Calculated properties

At the HSE level, Si substituting for B (site 2 of 2) in AlB2N3 in P-4m2 (12.5% Si) shows a calculated max. energy gap near E_F of 3.511 eV and a calculated E_LUMO − E_HOMO of 0.000 eV. At the HSE level, monoclinic K2Y4Cu4Se9 in C2/m, No. 12 shows a calculated max. energy gap near E_F of 1.619 eV and a calculated E_LUMO − E_HOMO of 1.619 eV. According to r2SCAN+rVV10, a neutral O vacancy defect (site 3 of 4) in monoclinic SnSi3O8 in C2, No. 5 (24 atoms per supercell) has a calculated max. energy gap near E_F of 4.432 eV and a calculated E_LUMO − E_HOMO of 4.432 eV. At the GW (G₀W₀@r2SCAN) level, Se substituting for O (4-fold site) in Ba4Ta2O9 in P63/m (1 in 18) shows a calculated max. energy gap near E_F of 5.179 eV and a calculated E_LUMO − E_HOMO of 5.179 eV.